Calculated properties

Task: estimate the DFT (PBEsol) result for CaHfAs2 [R-3m].
Answer: lattice constant a 3.888 Å, unit cell dimension c 20.17 Å, D_calc 6.952 g/cc, ⟨dNN⟩ 2.758 Å, distance from calcium to the closest atom in its first coordination shell 2.907 Å and maximum first-shell bond length around calcium 2.907 Å

Q: What does GW (G0W0@PBE) give for K2TaSbO6 [Fm-3m]?
A: The computed minimum direct band gap is 4.520 eV.

Task: estimate the DFT-LDA result for In4C2Ge [R3m].
Answer: enthalpy of formation 0.88 eV per atom

Q: What does PET-OMat-S (machine-learned potential) give for a 2D sheet of WSeTe?
A: The enthalpy of formation is -0.24 eV per atom.